First-principles data

crystal	space group	system	theory	result	lab value
A7 Sb	-	neutral lattice vacancy (V_Sb), 32-atom supercell, elemental reference states	SevenNet-0 (machine-learned potential)	formation energy 0.93 eV	Sb (rhombohedral, R-3m): vacancy formation energy 1.4 eV
Hg1 Se1 Te1 Zn1	No. 160	(11-20)-oriented surface, film thickness 8.5 Å	DFT (LDA)	mean distance to the nearest neighbour 2.503 Å; distance between the film's outermost nuclei 7.463 Å; shortest distance between two atoms 2.388 Å	-
defect chalcopyrite HgGa2Se4	-	titanium substitutional on gallium (Ti_Ga) (site 1 of 2), with 25% titanium	TPSS	net spin moment of the cell 0.958 μB; largest spin moment on one atom 0.724 μB	-
Hf5Te4 (hafnium telluride)	No. 87	(001)-oriented surface, film thickness 7.6 Å	DFT-PBE	computed band gap 0.00 eV	-